PBEsol on rescaled r²SCAN geometries run on Al (space group #225), freestanding 2.99 nm thick membrane with (111) surface orientation, made, 13 atomic layers finished: DOS at EF = 0.371 states/(eV atom)
RPBE//r²SCAN+rVV10 run on six-coordinated surface site of ScF₃(100), reaction Sc(CH3)* + F* + CH4(g) → Sc(CH3)2* + HF(g) at a top Sc atom (originally bonded to 6 F), 1.62 nm² cell (remark: not checked against measurements) finished: reaction energy for uptake of the ligand = 3.35 eV
r²SCAN with HSE06 band edges + a polaron self-interaction correction run on tetragonal MgF₂, point defect Li(Mg), in the growth that favours it most, with chemical potentials relative to the elements of -5.26 eV for Li and -9.34 eV for Mg (remark: not checked against measurements) finished: defect formation energy ΔHD,q (q = 0, EF = EV) = 0.91 eV
LAK on r²SCAN geometries run on a-InGaZnO (In:Ga:Zn = 4:1:1), Ga atom (bonded to 5 O; 3.87 Å from the defect) at an O vacancy (charge +2; the missing O was bonded to 3 In and 1 Zn; nearest metals In at 2.3 Å, In at 2.4 Å, In at 2.4 Å, Zn at 2.7 Å and Ga at 3.6 Å) (remark: such values missed their lab check; a learned potential made the glass; includes a lasting rearrangement of the glass) finished: ⁷¹Ga quadrupolar coupling constant C_Q = -11.8 MHz
r²SCAN+rVV10 on rev-vdW-DF2 geometries run on bare monoclinic WO3(001), ordered monolayer of the phosphonic acid C10H6F17O3P (R-PO(OH)2 → RPO3H* + H*, R = 1H,1H,2H,2H-perfluorodecyl, H* on a surface anion) (remark: this kind of calculation missed its lab check; at one density or more, protons moved, so the layer isn't quite the equation's product) finished: molecular surface concentration (1.84 or 3.69, whichever has the lower energy per molecule) = 1.84 molecules/nm²
LDA run on (In, F) co-doped anatase TiO₂ (1 In_Ti + 1 F_O in 8 f.u.), lowest arrangement found, stress-free, space group Cmm2, the ideal anatase cell's axes a ≤ b, single domain at 0 K and fixed strain (remark: the same calculation in r2SCAN+rVV10 missed its lab check) finished: b-axis large-signal dielectric constant κ for a ±1 MV/cm field swing = 59.4, P_ind along b at 1 MV/cm = 5.17 μC/cm², energy storage density at 1 MV/cm along b = 2.55 J/cm³
r²SCAN+rVV10 run on α-cristobalite SiO2(101) with 4.9 single silanols per nm², surface O atom (bonded to Si, and to N of the adsorbate; 0.1 Å below the adsorbate-free surface's top heavy atom) beside reacted NH (turned into NH2 (with H from the slab, on O)), coverage 0.61 per nm² (remark: other products may be lower) finished: O–Si bond length = 1.64 Å, substrate–adsorbate bond distance d(O–N) = 1.44 Å
rev-vdW-DF2 run on SiMe3(NMe2) adsorbed on bare Rh(111), coverage 1.01 per nm², intact finished: min. d(N–Rh), adsorbate N to surface Rh = 2.29 Å
HSE06 run on substitutional hydrogen on an oxygen site, H_O, in amorphous indium tin zinc oxide (In:Sn:Zn = 3:1:2), 11 sampled sites that can trap electrons, Fermi level at the conduction band minimum (remark: a learned potential made the glass; not checked against measurements) finished: share of sites most stable in charge state +1 = 100 %
RPBE + a Boltzmann size-effect model run on Heusler MgNi₂Sn, averaged over orientations, single crystal with fully diffuse surfaces (remark: not checked against measurements; its bulk resistivity comes from a calculation that missed its lab check) finished: resistivity of a 5 nm wide square wire at 295 K = 27.8 micro-ohm cm, resistivity of a 10 nm wide square wire at 295 K = 19.0 micro-ohm cm, resistivity of a 20 nm wide square wire at 295 K = 14.4 micro-ohm cm, resistivity of a 50 nm wide square wire at 295 K = 11.5 micro-ohm cm
rev-vdW-DF2 run on Co(0001) with adsorbed CHCHO finished: minimum bond length from adsorbed-species carbon to surface cobalt = 1.94 Å, minimum bond length from adsorbed-species oxygen to surface cobalt = 1.98 Å, r_max(C–H), adsorbate-internal bonds = 1.11 Å, intra-adsorbate C–C bond length = 1.42 Å, C–O bond distance in the adsorbate = 1.36 Å
r²SCAN run on diamond cubic Si (space group Fd-3m), interstitial Ir, net spin 1 μB at charge 0 and 0 μB at charge -1 (remark: such values missed their lab check) finished: emission FWHM at 0 K for electron capture in charge state 0 = 0.09 eV
r²SCAN+rVV10 run on tetragonal (P42/nmc) Hf0.5Zr0.5O2 with Al on 6.25% of the cation sites and compensating vacancies on 1.56% of the O sites, clamped to the polar phase's (111) plane at +1% biaxial strain, in its own lowest orientation, one quasi-random Hf15Zr15Al2O63 cell (remark: the tetragonal cell is distorted, and is tetragonal only on average) finished: mean Born charge of aluminum = 3.21 e, mean Born charge of hafnium = 5.18 e, mean Born charge of zirconium = 5.34 e, mean Born charge of oxygen = -2.61 e
scalar-relativistic MP2 run on isolated neutral F–W atom pair, lowest electronic state found, classical scattering by the repulsive part of the potential, by centre-of-mass energy (remark: not checked against measurements) finished: elastic momentum-transfer cross section Qm at 100 eV = 2.89 Å², elastic momentum-transfer cross section Qm at 300 eV = 1.80 Å², elastic momentum-transfer cross section Qm at 1000 eV = 0.968 Å², elastic momentum-transfer cross section Qm at 3000 eV = 0.479 Å²
rev-vdW-DF2 run on reaction Rh(C2H4)2(Cp)* → Rh(cyclo[CCHCHCHCH])(C2H4)2* + H* on Al/Rh-terminated RhAl(110) (remark: this method puts whole depositions too far uphill) finished: ΔE_rxn (species adsorbed separately) = -1.04 eV
ωB97M-V/SMD//B3LYP-D4 run on the aqueous cleavage of the Si-N bond of Si(NH2)F2-NH2 (a cluster model of silicon nitride) by water (helped by H3PO4), 3 further explicit waters, etchant at 1 mol/L, associative path (remark: this method missed its lab check; ωB97M-V's Si-N barriers are far below those from measured etch rates) finished: ΔE‡_elec(gas) contribution to ΔG‡ (25 °C) = 97.5 kJ/mol, implicit solvation term in ΔG‡ (25 °C) = -18.1 kJ/mol, ZPE contribution to ΔG‡ at 25 °C = -11.4 kJ/mol, thermal enthalpy component of the free energy barrier at 25 °C = 3.1 kJ/mol, −TΔS‡ at 25 °C = -8.9 kJ/mol